Simulation summary

According to DD-PBE0 on HSE06 geometries, Au_{Si} in 3C-silicon carbide (3C polytype, charge +1, spin 1, about C1 symmetry, nucleus: C with 4 Si at 1.88 to 1.89 Å, 2.92 Å from the atom with the most spin, mean of 3 alike) (remark: the ground state is unsure) has an A_iso(¹³C) of 6.69 MHz, a ¹³C anisotropic hyperfine parameter b (A∥ = a + 2b) of 2.00 MHz and an integrated spin magnetization in the atom's Voronoi volume of 0.036 electrons.

According to r²SCAN on HSE06 geometries, Co on Sn's site in rutile SnO2 (space group P42/mnm) (charge +1, spin 1, about C2v symmetry, nucleus: O with 1 Co at 1.91 Å and 2 Sn at 2.09 to 2.11 Å, 1.91 Å from the atom with the most spin, mean of 4 alike) (remark: the ground state is unsure) has a ¹⁷O quadrupole coupling constant of 6.09 MHz and an integrated spin magnetization in the atom's Voronoi volume of 0.081 electrons.

According to LAK on r²SCAN geometries, a Ga atom (bonded to 5 O; 3.31 Å from the defect) at interstitial H (charge +1; as a hydroxyl; nearest metals Ga at 2.3 Å, Ga at 2.5 Å, Ga at 2.5 Å, Ga at 2.9 Å and Zn at 3.0 Å) in amorphous phase of In-Ga-Zn-O with 2:3:1 cation stoichiometry (remark: such values missed their lab check; a learned potential made the glass; includes a lasting rearrangement of the glass) has a ⁷¹Ga QCC (C_Q) of -14.7 MHz.

According to r²SCAN+rVV10, a shorted MIM capacitor with a wurtzite Al0.67Sc0.33N(0001) dielectric and Mo(110) electrodes (8 cation planes thick, ordered alloy with zigzag chains of the rarer cation, bcc Mo strained to fit the film, abrupt single-domain model, with 1/3 H added for each outermost cation at its top interface, polarized toward the top interface, at the interface that the polarization points away from) (remark: not checked against measurements) has an interfacial separation (outermost film cations to first electrode plane) of 2.55 angstrom, a Δz_buckling (first electrode layer) of 0.28 angstrom, an areal charge density σ of the nearer electrode half from Bader analysis of 3.34 e/nm², an average Bader charge per N atom in the film's outermost N layer of -2.01 e and a max. height of film N above the film's terminating cation layer of 0.87 angstrom.

According to r2SCAN, zinc interstitial in amorphous Si2N2O (charge +1, mean over cells' lowest sites) (remark: a learned potential made the glass; the guest binds to a flaw of the glass in some cells) has a net Bader charge of Zn of 0.93 e and a net spin magnetization of 1 μB.

At the LAK on r²SCAN geometries level, a Zn atom (bonded to 4 O; to 5 O without the defect; 3.56 Å from the defect) at two interstitial H from a split H2 (charge 0; as one H on metal and a hydroxyl; the metals nearest to either H are In at 1.8 Å, In at 2.6 Å, In at 2.6 Å, In at 2.6 Å and In at 2.7 Å) in amorphous phase of In-Ga-Zn-O with 4:1:1 cation stoichiometry (remark: such values missed their lab check; a learned potential made the glass) shows a ⁶⁷Zn NQCC (C_Q) of 52.2 MHz.

According to r²SCAN+rVV10, the band of the bend of CH bonded to two C and Ru (mixed with the C-C stretch of CH bonded to two C and Ru; the 3rd highest in wavenumber of 5 such; 5 modes per cell) at the reacting site after the step Ru(EtCp)2 → C14H17Ru* + H* (Ru(EtCp)2 dissociates at a C-H bond of an ethyl's CH3) on pristine Ir(111) (1.0 nm² cell) (remark: such values missed their lab check in r2SCAN+rVV10; the product may have lower forms) has a harmonic vibrational frequency of the band's lowest mode of 1028 cm^-1 and a harmonic frequency ω of the band's highest-frequency mode of 1075 cm^-1.

According to PBE0-D3(BJ) on r²SCAN+rVV10 geometries, the reaction Si-O + HCl → Si-Cl + H-O of one molecule with one Si-O bond in a-Zn2SiO4 (at one 1.63 Å bond picked for a low transition state, with the attacked Si bonded to 4 O, and the leaving O to 1 Si and 2 Zn at angles of 98° and 110° to the bond) (remark: a learned potential made the glass; the molecule splits at another bond first) has a calculated Γ–Γ gap of the periodic cell in the product configuration of 4.83 eV.

At the r2SCAN level, Mg at the coincidence interface of Ru(0001) with bcc Ta(110) (substituting on the most open Ru site, one solute atom per 0.76 nm², matched at 6:5 surface cells, rotated by 19.5°, Ta strained by 0.2% and -1.8%) (remark: not checked against measurements; an idealized interface, with no sites tried inside the Ta) shows a solute segregation energy, referenced to a substitutional site in bulk Ru (negative values favour segregation) of -0.20 eV.

At the r²SCAN on r²SCAN+rVV10 geometries level, a Cl atom (bonded to 3 F, and to O of the surface) of intact adsorbed ClF3 on bare, unpassivated (-111) surface of the monoclinic polymorph of ZrO2 (coverage 0.75 per nm²) (remark: at best metastable, as a reacted form is lower; less sure, as electrons probably drifted into a level that the hole pulls down) shows a q_Bader(Cl) with the core hole (hole charge included) of 1.03 e and an increase in the adsorbate's Bader electron population with the core hole (an overestimate of the charge transfer) of 0.75.

At the HSE06-D3(BJ)//r²SCAN+rVV10 level, the etch step *Ga + *SbH2 + HCl(g) → *Ga-Cl + SbH3(g) (HCl turning SbH2 into SbH3; once the site has reacted with 2 HCl) on clean (110) facet of GaSb (1.58 nm² cell) (remark: not checked against measurements; a higher saddle may lie on the way; the saddle covers only a later part of the step; the saddle covers only part of the step) shows a reverse barrier from the adsorbed products of 0.17 eV.

At the harmonic transition-state theory on optB88-vdW//rev-vdW-DF2 level, the reaction HCOOH* → HCOO* + H* on Rh(211) precovered with 1.7 (MeCp) per nm² (1.78 nm² cell) (remark: the same calculation in rev-vdW-DF2 missed its lab check on clean surfaces' barriers; the layer has a lower arrangement that the search missed; any barrier to entering the layer is left out) shows a log10 of the reactive uptake coefficient at 300 °C, excluding site blocking by the layer of 0.0.

According to transition-state theory on HSE06-D3(BJ)//r²SCAN+rVV10, the reaction P(SiH3)3(g) + Cl* → P(SiH3)2* + SiH3Cl(g) (exchange with a surface group; the two bonds swap partners) at a surface Si atom on chlorine-covered Si(001) with a (2×1) reconstruction (2.36 nm² cell) (remark: not checked against measurements) has a log10 of the barrier-crossing rate in s⁻¹ per vacant site from the gas phase at 400 °C and 1 Torr of -7.6, a log10 of the barrier-crossing rate in s⁻¹ per vacant site from the gas phase at 600 °C and 1 Torr of -6.1, a log10 of the barrier-crossing rate in s⁻¹ per vacant site from the gas phase at 800 °C and 1 Torr of -5.1, a log10 of the barrier-crossing rate in s⁻¹ per vacant site from the gas phase at 1000 °C and 1 Torr of -4.4, a log10 surface reaction rate constant (s⁻¹, from the adsorbed state, 400 °C) of 0.5 and a log10 surface reaction rate constant (s⁻¹, from the adsorbed state, 600 °C) of 2.5.

At the ωB97X-D3(BJ) level, the gas-phase protonolysis TS for InF3 + CH3SH → In(CH3S)F2 + HF (singlet path) shows a length of the developing hydrogen–fluorine bond of 1.24 angstrom and a H–F Mayer bond order (forming bond) of 0.35.

At the PBEsol ΔSCF on r²SCAN+rVV10 geometries level, a C atom (in C9H17N2O3Zr; bonded to H, 2 C and Zr; C-C 1.38 to 1.42 Å, C-Zr 2.53 Å) of the adsorbed product of the step O-Zr(C5H5)(NMe2)2* + O3 → O-Zr(NMe2)2(C5H5O3)* (earlier: ZrCp(NMe2)3 binds at O-H and loses NMe2 as HNMe2) on (101) surface of α-cristobalite SiO2 with a single-silanol density of 4.9 nm⁻² (coverage 0.61 per nm²) (remark: its lab check passed, but had no case like this; the product may have lower forms; less sure, as electrons probably drifted into a level that the hole pulls down) shows an EB(C 1s) (adsorbate-free surface E_vac = 0, calibrated to one experimental line) of 290.99 eV.

At the ωB97M-V//ωB97X-D3(BJ) level, the gas-phase protolysis Si(CH3)3(N(CH3)2) + CH3SH → Si(CH3)3(SCH3) + HN(CH3)2 (remark: this method missed its lab check on activation energies; part of the path wasn't followed, so the barrier may be higher) shows a H(TS) − H(separated reactants) at 298 K on the singlet (S = 0) surface of 80.5 kJ/mol.

At the ωB97M-V/C-PCM//B3LYP-D4 level, OH⁻ attack on a SiF3-N(CH3)2 cluster representing SiCN with Si–N bond rupture in aqueous medium (3 further explicit waters, etchant at 1 mol/L, associative path) (remark: this method missed its lab check; no saddle was found, so a constrained structure stands in for it) shows a free energy of the Si–N bond-breaking transition state TS4 relative to the isolated reactants at 25 °C of -68.2 kJ/mol.

According to r2SCAN, Mo migration by the interstitial mechanism in wurtzite GaN (space group P63mc) (path: the lowest for long-range travel within one plane, charge +3) (remark: a change of spin could lower the barrier; the supercell may bias an open shell's anisotropy; not checked against measurements) has an activation energy for migration under hydrostatic strain, volume change -1.5% of 1.888 eV, an activation energy for migration under hydrostatic strain, volume change +1.5% of 1.756 eV, a migration energy at -2% biaxial strain in the (001) plane of 1.826 eV, a migration energy at +2% biaxial strain in the (001) plane of 1.786 eV, a diffusion barrier for the most favourable orientation under uniaxial [100] loading, strain -1% of 1.823 eV and a diffusion barrier for the most favourable orientation under uniaxial [100] loading, strain +1% of 1.815 eV.

At the transition-state theory with Eckart tunneling on ωB97M-V//ωB97X-D3(BJ) level, the gas-phase activation of CH4 by Ir(Me-amd)(CO)2 to give the oxidative addition product IrH(Me-amd)(CH3)(CO)2 (Me-amd: N,N'-dimethylacetamidinate) (remark: this method missed its lab check on rates; may be far slower at low pressure) shows a common logarithm of the limiting high-pressure reaction probability per collision at 100 °C of -24.4, a common logarithm of the limiting high-pressure reaction probability per collision at 200 °C of -20.0, a common logarithm of the limiting high-pressure reaction probability per collision at 300 °C of -17.1 and a common logarithm of the limiting high-pressure reaction probability per collision at 400 °C of -15.1.

At the r²SCAN on r²SCAN+rVV10 geometries level, the reaction W-O + HCl → W-Cl + H-O of one molecule with one W-O bond in a-WO3 (at one 1.7 Å bond picked for a low transition state, with the attacked W bonded to 4 O, and the leaving O to 1 W) (remark: the same calculation in r2SCAN+rVV10 missed its lab check on reaction energies; a learned potential made the glass; other bonds change too; its cells are open ones, with large voids; the search is unsure in glasses with a metal; the molecule splits at another bond first; the attacked bond doesn't fully break) shows a reaction energy ΔE referenced to the isolated molecule and the bare glass, negative if favorable of -0.96 eV.

At the HISS level, V_{N} in h-boron nitride (space group No. 194) (net spin 1 μB at charge 0 and 0 μB at charge -1) shows a configuration coordinate displacement ΔQ for the 0/-1 transition of 2.12 amu^½ Å and a max. atomic displacement, 0/-1 of 0.27 angstrom.

At the HSE06 ΔSCF on r²SCAN geometries level, a Ga atom (neighbours O at 1.84, 1.84 and 1.93 Å; H at 1.55 Å; nearest metal Ga at 2.70 Å; 1.55 Å from the defect) at an O vacancy with one H 3.4 Å away (charge +1; as H on metal; the missing O was bonded to 2 Ga and 1 Zn; the metals nearest to the vacant site are Ga at 1.7 Å, Ga at 2.0 Å, Zn at 2.1 Å, Ga at 3.3 Å and Zn at 3.4 Å) in amorphous Ga-Zn mixed oxide with a molar Ga-to-Zn ratio of 2:1 (remark: not checked against measurements; a learned potential made the glass; without the cell's charged background, about 0.2 eV higher per unit of positive charge) shows an EB(Ga 2p) − ⟨EB(Ga 2p, defect-free film)⟩ of -0.40 eV.

At the DD-PBE0 on HSE06 geometries level, the (Sc_{Al}–Zr_{Al}) defect complex in wurtzite aluminum nitride (space group No. 186) (charge 0, spin 1/2, about C1 symmetry, nucleus: Al with 4 N at 1.86 to 1.91 Å, 3.08 Å from the atom with the most spin) shows a quadrupole coupling constant CQ(²⁷Al) of 3.39 MHz and an integrated spin magnetization in the atom's Voronoi volume of 0.071 electrons.

According to RPBE//rev-vdW-DF2, an adlayer of NiCp on Al-terminated NiAl(100) (1.0 nm² cell) (remark: not checked against measurements) has a mean formation energy per adsorbate at 1.0 per nm², against Ni(s), CH4(g) and H2(g) of 4.71 eV, a mean formation energy per adsorbate at 2.0 per nm², against Ni(s), CH4(g) and H2(g) of 4.89 eV, a mean formation energy per adsorbate at 3.0 per nm², against Ni(s), CH4(g) and H2(g) of 5.07 eV and a mean formation energy per adsorbate at 4.0 per nm², against Ni(s), CH4(g) and H2(g) of 5.80 eV.